Computed values

crystal  space group  case  functional  remark  result  experiment
Pd (palladium)  -  (001) facet, film 13.6 angstroms in thickness  PET-MAD-S 1.6 (machine-learned potential)  -  surface energy 1.74 J/m2  Pd (fcc, Fm-3m): mean surface energy = 2.1 J/m²
ScSbSeTe2  Cm  sheet, 1 layer  PBE+D3(BJ)  -  ionization energy 4.74 eV  -
Fe2CuNi  P4/mmm  (110) surface, 7.1 Å film  PBE  -  density of states within about 0.2 eV of the Fermi level 0.815 states/eV per atom; spin polarisation near the Fermi level -57.77 %; largest spin moment on one atom 2.881 μB  -
Al2GaP2As  P3m1  (11-20) surface, 3.9 Å film  SCAN  doubtful: it includes the strain energy of another functional's geometry  surface energy 0.75 J/m2  -
Be1 Cd4 Se2 Te3(010) slab  Cm  film 8.7 angstroms in thickness  LDA  -  calculated band gap 1.47 eV  -
Sc2Zn2InGaO8  Cm  neutral Sc vacancy (site 1 of 2), 28-atom cell  r2SCAN  -  net spin moment of the cell 3 μB; largest spin moment on one atom 0.640 μB  -
ordered Sn0.25Si0.75C  R3m  -  r2SCAN  doubtful: it includes the strain energy of another functional's geometry  formation energy 0.05 eV/atom  -
Ge2 Na6 Zn1(010) slab  C2/m  film 5.2 angstroms in thickness  r2SCAN  -  mean distance to the nearest neighbour 2.689 Å; distance between the film's outermost nuclei 3.130 Å; shortest distance between two atoms 2.360 Å  -
Nb1 Ru2 Ti1  Fm-3m  -  LDA  -  density of states within about 0.2 eV of the Fermi level 1.083 states/eV per atom; mean Fermi velocity 3.025 10⁵ m/s  -
Hf3 S3 Se2 Te1  -  atomically thin sheet  LDA  doubtful  electron affinity 5.18 eV  -
Sb1 Sc1 Se2 Te1  R3m  atomically thin sheet, 1L  PBE+D3(BJ)  doubtful  electron affinity 4.63 eV  -
beta-Nb2N  P-31m  -  LDA  -  density of states within about 0.4 eV of the Fermi level 0.419 states/eV per atom  -